Computed values

[vdW-DF2] Cs2K2Na3LiTe4 (#42): CsKNa2Te2–CsKLi2Te2 mixing energy (P4mm endmembers as reference) = 7.566 meV atom⁻¹